HgGeS [P3m1, No. 156]
functional: PET-OMat-S (machine-learned potential)
lowest Γ-point phonon frequency excluding acoustic modes (imaginary reported as negative): 17.41 cm^-1